Calculated properties

GaHfN (gallium hafnium nitride) [Pma2]; r²SCAN; total magnetic moment per atom: 0.00 μ_B/atom